Calculated properties

compound, symmetry, case, functional, remark, result
ruthenium aluminide, "Pm-3m, no. 221", "Sn dissolved, rich limits set by the pure elements or spontaneous vacancies, ignoring other compounds", RPBE on r²SCAN geometries, the same calculation in r2SCAN missed its lab check; this route is in doubt, "Ru-rich equilibrium activation enthalpy of diffusion via V_Al, with its most stable site as the zero of energy 5.01 eV; activation energy for Al-vacancy-mediated diffusion at equilibrium under Al-rich conditions, referenced to the most stable site 7.58 eV"
α-quartz silicon dioxide, "P3221, no. 154", "Cr-on-Si substitution, charge -1, spin 3/2, about C2 symmetry, nucleus: O with 2 Si at 1.61 to 1.62 Å, 3.76 Å from the atom with the most spin, mean of 2 alike", r²SCAN on HSE06 geometries, -, C_Q(¹⁷O) -5.13 MHz; site spin magnetisation (Voronoi-cell integration) 0.001 electrons
gas-phase reaction Ga(NEtMe)3 + H2O → Ga(NEtMe)2(OH) + HNEtMe, -, -, CCSD(T)//PBE0-D3(BJ), not checked against measurements; the reactants first form a complex; the barrier from the reactants' complex may be much higher, "apparent enthalpy barrier of the single step at 298 K, relative to infinitely separated reactants -24.0 kJ/mol"
solid Hf(C9H27Si4)(NMe2)3 (C9H27Si4 has SMILES C[Si](C)(C)[Si-]([Si](C)(C)C)[Si](C)(C)C), -, "molecular crystal, space group R3c, 2 formula units per primitive cell", PBE0-D4//rev-vdW-DF2, "the same calculation in rev-vdW-DF2 missed its lab check on differences between like compounds; melting and decomposition are ignored; this method overstates metal-organics' vapor pressures, on average over tenfold", log10 of the vapor pressure in Pa at 25 °C -1.6; log10 of the vapor pressure in Pa at 125 °C 3.2; log10 of the vapor pressure in Pa at 175 °C 4.8; log10 of the vapor pressure in Pa at 225 °C 6.1; solid–vapour equilibrium temperature at 1 Torr 370 K
Mo(110) with Ga on 1/4 of the lattice sites of the first layer, -, -, RPBE, the added element's arrangement is assumed, workfunction 4.31 eV
Zn in place of one Al atom 2.5 Å below the Al/Sc-terminated Al3Sc(111) surface, -, -, rev-vdW-DF2, -, Δz of Zn from the topmost clean-surface atoms (positive outward) -2.51 Å; Δr(Zn) relative to the lattice site 0.00 Å; d_min(Zn–Al) 2.83 Å; d_min(Zn–Sc) 2.84 Å; Bader charge on Zn -0.74 e; maximum atomic displacement d_max in the host 0.02 Å
amorphous HfO2 with 6.7 OH per nm², -, "reaction O-H* + MoO2Cl2 → O-MoO2Cl* + HCl at a full inhibitor layer of butanethiol (bound by BuSH + OH* → C4H9S* + H2O; 3.3 per nm²), 1.19 nm² cell, gas at 10 Pa", transition-state theory on optB88-vdW//r²SCAN+rVV10, "not checked against measurements; from a constrained structure, not a true saddle; one patch of a glass that a learned potential made; the top may be a constrained point on the way into the layer; with estimated vibrations", "log10 of the site-normalised net rate (s⁻¹) at 250 °C, parallel reactions not considered 1.0; log10 of the site-normalised net rate (s⁻¹) at 400 °C, parallel reactions not considered 0.6; log10 of the site-normalised net rate (s⁻¹) at 550 °C, parallel reactions not considered 0.4"
Si2Cl6 adsorption on clean Ia-3 In2O3(111), -, "coverage 0.56 per nm², intact", r²SCAN+rVV10, "at best metastable, as a reacted form is lower in r2SCAN+rVV10", shortest bond from adsorbate Cl to surface In 2.97 Å; largest change in Si-Si bond length on adsorption 0.035 Å; maximum change in Si–Cl bond length upon adsorption 0.034 Å
reaction GeOI2(g) → GeOI(g) + I(g), -, -, CCSD(T)//ωB97X-D3(BJ), not checked against measurements, dissociation energy at 0 K 2.05 eV
reaction RuO(dmbd)* → Ru(dmbd)* + O* on Ru(10-15), -, "dmbd: 2,3-dimethylbutadiene", rev-vdW-DF2, "this method missed its lab check; the barrier may be too low, as DFT didn't follow the whole path", activation barrier relative to the adsorbed reactant 0.43 eV
post-reaction complex for the gas-phase ligand metathesis VCl4 + Al(CH3)3 → V(CH3)Cl3 + Al(CH3)2Cl, -, doublet, ωB97X-D3(BJ), -, r_V–Cl (bond cleaved in the reaction) 2.45 Å; Mayer bond order of the reaction's scissile V–Cl bond 0.58; r_Al–C (bond cleaved in the reaction) 4.38 Å; Mayer bond order of the reaction's scissile Al–C bond 0.00; d(V–C) for the bond formed by the reaction 2.01 Å; vanadium-carbon bond order from Mayer analysis for the bond that the reaction forms 1.14
ZrSe2/Ga2Se3 heterobilayer with polar α-In2Se3-type Ga2Se3, -, "1×1 on 1×1 cells, the polar layer strained to fit, the polar layer's dipole towards ZrSe2, which lies on its fourfold side", rev-vdW-DF2, "not checked against measurements; rough, as the gap is nearly or fully closed", E_VBM(ZrSe2) − E_VBM(polar layer) -0.403 eV; valence-band maximum (VBM) energy of ZrSe2 aligned to the vacuum beneath the polar layer -6.500 eV; E_CBM(ZrSe2) − E_vac(below the polar layer) -6.098 eV
gas-phase reaction TaF5(CO) → TaF5 + CO, -, -, PBE0-D3(BJ), not checked against measurements, "bond dissociation enthalpy at 298 K 35.3 kJ/mol; entropy of reaction, ΔS_rxn (T = 298 K, P = 1 bar) 138 J/(mol K)"
gas-phase reaction PH2(nPr) → PH2 + nPr, -, -, PBE0-D3(BJ), -, "P-C bond distance to the departing ligand in the reactant complex 1.851 Å; total Mayer-Wiberg bond order to the leaving ligand 1.00; reciprocal of the compliance constant of the bond that breaks 275 N/m; total Bader charge of the departing ligand in the reactant complex -0.45 e; vertical bond dissociation energy, electronic energy only 340 kJ/mol"
free pair of neutral sulfur and chlorine atoms, -, "lowest electronic state found, positive if the Cl end is positive", scalar-relativistic r²SCAN, -, μ(R = 1 Å) 1.09 D; μ(R = 1.1 Å) 1.15 D; μ(R = 1.2 Å) 1.19 D; μ(R = 1.3 Å) 1.20 D; μ(R = 1.4 Å) 1.17 D; μ(R = 1.5 Å) 1.09 D
"amorphous multicomponent oxide with In, Ga and Zn cations in a mole ratio of 3:1:2", -, "O atom (bonded to 1 In and 2 Ga at 1.81 to 2.21 Å), defect-free, quenched sample 4", r²SCAN with semicore states, such values missed their lab check; a learned potential made the glass, ¹⁷O quadrupolar coupling constant C_Q 5.06 MHz
4H-silicon carbide, -, "H at an interstitial site neighboring a Be-on-Si substitution, 4H polytype, charge -1, nearly C3v symmetry, local vibrational mode: the highest of 4, mainly a stretch of C-H", r2SCAN meta-GGA, -, fraction of the mode's kinetic energy localized on the defect's H atom 0.94; fractional contribution to the mode kinetic energy from a C neighbour 1.07 Å away from the H of the defect 0.06; angle of the mode eigenvector to the crystallographic c axis at the defect's hydrogen atom 1 degrees
non-crystalline TiO2, -, "one He atom, at one cell's lowest site, centred 2.41 Å from the nearest atom of the undisturbed glass, closest contact He to O 2.46 Å", PBE0-D3(BJ) on r²SCAN+rVV10 geometries, not checked against measurements; a learned potential made the glass, "incorporation energy E_inc (free-gas reference, negative means bound) 0.12 eV"
"atomic O adsorbed on fluorinated bixbyite Y2O3(111), with 9.3 F per nm²", -, coverage 0.52 per nm², HSE06-D3//r²SCAN+rVV10, not checked against measurements; one of several forms of this termination, "electronic adsorption energy ΔE_ads, exothermic negative -2.23 eV; ΔE_ads relative to ½ O2(g) 0.48 eV"
gaseous MoCp2(OH)⁺, -, cation of: bis(cyclopentadienyl)(hydroxo)molybdenum, ωB97M-V//ωB97X-D3(BJ), -, ground-state 2S + 1 value 1
"amorphous multicomponent oxide with In, Ga and Zn cations in a mole ratio of 5:1:3", -, "O atom (bonded to 3 In; 2.69 Å from the defect) at an O vacancy (charge 0; the missing O was bonded to 4 In; nearest metals In at 1.8 Å, In at 2.2 Å, In at 2.3 Å, In at 2.5 Å and In at 3.7 Å)", LAK on r²SCAN geometries, such values missed their lab check; a learned potential made the glass, ¹⁷O quadrupolar coupling constant C_Q 4.81 MHz
alpha-Al2O3, R-3c, "Fe on Al's site, net spin 2 μB at charge +1 and 3 μB at charge 0, in a metastable form at charge 0", DD-r²SCAN, a lower electronic state was found; such values missed their lab check, "vertical luminescence energy for conduction-band electron capture, initial defect charge +1 6.11 eV; vertical optical transition energy for electron ionization at q = 0 8.90 eV; vertical PL energy, valence band hole captured by the defect at q = 0 1.25 eV; vertical photoionisation energy for hole release from charge state +1 4.04 eV"
W at the Σ9 (221)[1-10] symmetric tilt grain boundary in fcc Rh, -, "substituting for Rh 2.4 Å from the boundary plane, one solute atom per 0.87 nm²", r2SCAN meta-GGA, this method missed its lab check, segregation energy from substitutional solution in bulk rhodium (negative when the solute is bound) 0.26 eV
Al-doped anatase TiO2 with 2 Al substituting for Ti and 1 oxygen vacancy per 8 formula units, -, "lowest arrangement found, (101) film at 0% biaxial strain, space group P-1, the ideal anatase cell's axes", DFT (PBEsol), not checked against measurements; the anatase cell is partly reconstructed; for one orientation of the dopants, a 3.428 Å; b-axis length 3.646 Å; cell parameter along the c axis 10.265 Å; formula unit volume V_fu 31.32 Å³; maximum angular distortion of the unit cell from 90° 12.0 degrees
"ZnO(10-10) (wurtzite, hydroxylated, terminal OH 3.0/nm², bridging OH 3.0/nm², H2O 3.0/nm²)", -, "band of the Zn-O stretch of OH bonded to Zn (mixed with the torsion of OH bonded to Zn; 4 modes per cell), 1.3 nm² cell", rev-vdW-DF2, -, ⟨d⟩ of the stretching bonds 1.946 Å
the reaction Ti(N(CH3)2)2(CH3)Cl* + H* → Ti(N(CH3)2)2Cl* + CH4* on Al-terminated Al3Ti(110), -, -, optB88-vdW//rev-vdW-DF2, the same calculation in rev-vdW-DF2 missed its lab check, energy barrier measured from the isolated adsorbed reactants 0.77 eV
low-density amorphous InGaZnO4 (5.53 g/cm³), -, "O atom (bonded to 1 In, 1 Ga and 1 Zn; 3.96 Å from the defect) at an O vacancy holding one H (charge -1; as H on metal; the missing O was bonded to 1 In and 2 Ga; nearest metals Ga at 1.6 Å, In at 2.1 Å, Ga at 2.5 Å, Zn at 3.4 Å and In at 3.5 Å)", r2SCAN meta-GGA, "such values missed their lab check; a learned potential made the glass; metals trap two of the electrons, and in HSE06 such forms are almost never as stable as charge +1; includes a lasting rearrangement of the glass", ¹⁷O quadrupolar coupling constant C_Q 4.94 MHz; electric field gradient asymmetry parameter 0.56
diamond-cubic Ge, Fd-3m, "Li on Ge's site, charge -3, Li relaxed off the site, like an interstitial beside a vacancy, no free-carrier scattering, 1e20 defects/cm³", PBEsol (partly with r²SCAN force constants) + T-matrix and Boltzmann transport, "the same calculation in r2SCAN missed its lab check on dopants that give free carriers; rough, as its electronic state depends on the k-points; the host's gap nearly or wholly closes in this functional; rough, as a distortion around the defect is nearly unstable; the force constants are rough; sensitive to a small gap between the defect's levels", "average phonon-defect relaxation rate 1/τ at 0.5 THz, force-constant change only 0.50 ns⁻¹; average phonon-defect relaxation rate 1/τ at 1 THz, force-constant change only 20 ns⁻¹; average phonon-defect relaxation rate 1/τ at 1.5 THz, force-constant change only 120 ns⁻¹; average phonon-defect relaxation rate 1/τ at 2 THz, force-constant change only 100 ns⁻¹; average phonon-defect relaxation rate 1/τ at 3 THz, force-constant change only 110 ns⁻¹; average phonon-defect relaxation rate 1/τ at 4 THz, force-constant change only 150 ns⁻¹"
the gas-phase dissociative electron attachment e⁻ + Te(iPr)Cl → Te(iPr)⁻ + Cl, -, -, B2GP-PLYP-D3(BJ)//ωB97X-D3(BJ), not checked against measurements, minimum energy thermochemically required for the reaction at 0 K 0.92 eV
additional aluminum atom in the amorphous Ni50Ta50 matrix, -, "relaxed from the largest voids, mean over sites", r2SCAN meta-GGA, a learned potential made the glass, "Q_B(Al), relaxed site 1.13 e; V_B(Al), relaxed site 8.9 Å³; magnetic moment of Al at rest 0.0 Bohr magnetons; nearest-neighbor distance of Al in the relaxed structure 2.34 Å"
"layered hexagonal AlN co-doped with 8.33 cat% Ca and 8.33 cat% Ge, held flat", -, "stress-free, one quasi-random Al40Ca4Ge4N48 cell", DFT (PBEsol), not checked against measurements, ΔE vs. wurtzite (B4) 209.1 meV per formula unit
tungsten disilicide, "I4/mmm, no. 139", "Mo dissolved, rich limits set by the pure elements or spontaneous vacancies, ignoring other compounds", PBEsol on r²SCAN geometries, the same calculation in r2SCAN missed its lab check; may not be converged with the cell's size; this route is in doubt, "activation energy for W-vacancy-mediated diffusion at equilibrium under W-rich conditions, referenced to the most stable site 10.13 eV; Si-rich equilibrium activation enthalpy of diffusion via V_W, with its most stable site as the zero of energy 8.79 eV"